DFT results

We ran PET-OMat-S (machine-learned potential) on ordered In₀.₇₅Ga₀.₂₅P₀.₂₅Sb₀.₇₅ (space group R3m) and found that its wavenumber of the lowest-lying optical phonon at the Brillouin zone centre (negative if imaginary) is 25.86 cm^-1.